## 2H-molybdenum disulfide, pair made of hydrogen at an interstitial site and a missing molybdenum atom, 2H polytype, at the measured lattice, charge -3, atom: S with 2 Mo at 2.35 to 2.36 Å, 2.5 Å from the defect
r2SCAN ΔSCF results
remark: such values missed their lab check, which had only other elements
screening contribution to the S 2p binding-energy shift with respect to the pristine crystal: -0.25 eV